When Ge7 Ni12 Pd2 (space group P-6, No. 174) is calculated with r2SCAN, the D(E) averaged from about 0.4 eV below to about 0.4 eV above EF is 0.409 states/eV per atom.

We ran r2SCAN0 on an In-on-Tl substitution in F6 Pd1 Tl2 (space group Fm-3m, No. 225) (1 in 8) and found that its theoretical largest gap near EF is 2.965 eV and its theoretical HOMO-LUMO gap is 2.965 eV.

When Al1 Cu1 V2 (space group P4/mmm, No. 123) is calculated with BEEF-vdW, the D(E) averaged from about 0.4 eV below to about 0.4 eV above EF is 0.890 states/eV per atom.

We ran HSE06 on Nb4 Ti4 Zn1(100) surface (space group I4/mmm, No. 139) (4.7 Å film) and found that its D(E) averaged from about 0.2 eV below to about 0.2 eV above EF is 0.893 states/eV per atom.

We ran r2SCAN on Li2MgSnSe4 (space group Pc) and found that its theoretical band gap is 2.38 eV. In experiments on Li2MgSnSe4 (orthorhombic), the band gap is 2.62 eV.

We ran PBEsol on orthorhombic UB2C and found that its volume per atom is 10.5 Å³/atom.

When I2 In1(001) surface (space group Pnna, No. 52) (5.5 Å film) is calculated with AM05, the electron affinity is 3.67 eV.

When the (001) surface of FeRh2Al8 (space group Immm) (5.3 Å film) is calculated with r2SCAN (remark: not the ground state), the mean nearest-neighbour distance is 2.489 angstrom, the separation of the film's two opposite outermost atomic planes is 3.978 angstrom and the shortest interatomic contact is 2.420 angstrom.

When As1 Ga1 In3 P3 (space group Amm2, No. 38) is calculated with r2SCAN, the cell length a is 4.137 angstrom, the unit-cell parameter b is 8.253 angstrom and the cell length c is 11.71 angstrom.

When a neutral As antisite on the P site (next to 4 B) in Al1 As1 B2 P2 (space group P21, No. 4) (48-atom cell, from the pure elements) is calculated with BEEF-vdW (remark: doubtful: it includes the strain energy of another functional's geometry), the defect formation enthalpy ΔHf is 0.50 eV.

We ran LDA on a (10-10) slab of O1 Zr3 (about 8 Å thick, with S for the outermost O) and found that its D(E) averaged from about 0.2 eV below to about 0.2 eV above EF is 0.741 states/eV per atom.

We ran LDA on a Ge-on-Cu substitution in tetragonal SrCuO2 (1 in 8) and found that its D(E) averaged from about 0.4 eV below to about 0.4 eV above EF is 0.145 states/eV per atom.

We ran PET-OMAD-S (machine-learned potential) on Ag2 As2 Ca1 Sr1 (space group P-3m1, No. 164) (remark: without LO-TO splitting) and found that its top zone-centre optical mode is 201 cm-1.

When Ca1 Cu2 Zn2(100) surface (space group I4/mmm, No. 139) (8.2 Å film) is calculated with r2SCAN, the mean nearest-neighbour distance is 2.528 angstrom, the separation of the film's two opposite outermost atomic planes is 7.068 angstrom and the shortest interatomic contact is 2.380 angstrom.

When the (0001) surface of CaMg3Cu3 (space group P63/m) (6.3 Å film) is calculated with PBEsol, the specific surface energy is 1.01 J/m².

When a Sc-on-Al substitution (site 2 of 3) in Al6 Fe1 (space group Cmcm, No. 63) (1 in 24) is calculated with PBEsol, the substitution energy is -0.55 eV.

We ran PET-OMAD-S (machine-learned potential) on a Mg-on-Ti substitution in Cu2 Ti1 (space group P6/mmm, No. 191) (1 in 9) and found that its substitution energy is 1.07 eV.

When a neutral Al vacancy in Al1 Y2 Zn1 (space group Fm-3m, No. 225) (32-atom cell, from the pure elements) is calculated with r2SCAN+SOC, the defect formation enthalpy ΔHf is 1.88 eV.

When Mo3 Ta3 W2(010) surface (space group Immm, No. 71) (4.5 Å film) is calculated with r2SCAN, the D(E) averaged from about 0.2 eV below to about 0.2 eV above EF is 1.073 states/eV per atom.

We ran PBEsol on Mn1 Mo1 Ta2(110) surface (space group P4/mmm, No. 123) (11.0 Å film) and found that its theoretical band gap is 0.00 eV.

When a neutral F interstitial in Si11 Sn1 (space group C222, No. 21) (24-atom cell, Sn-rich) is calculated with r2SCAN+rVV10 (remark: doubtful: it includes the strain energy of another functional's geometry), the defect formation enthalpy ΔHf is -1.80 eV.

When a neutral In vacancy (site 1 of 4) in As1 In4 Sb3 (space group P3m1, No. 156) (32-atom cell) is calculated with PBEsol, the D(E) averaged from about 0.4 eV below to about 0.4 eV above EF is 0.334 states/eV per atom.

We ran HSE06 on a neutral Hf antisite on the Ir site (site 2 of 4) in Hf1 Ir9 Sc2 (space group P4/mmm, No. 123) (24-atom cell, from the pure elements) (remark: doubtful: it includes the strain energy of another functional's geometry) and found that its defect formation enthalpy ΔHf is -0.90 eV.

When Ba1 Ga1 Zn3(100) surface (space group I4mm, No. 107) (6.7 Å film) is calculated with r2SCAN (remark: doubtful), the D(E) averaged from about 0.2 eV below to about 0.2 eV above EF is 0.610 states/eV per atom.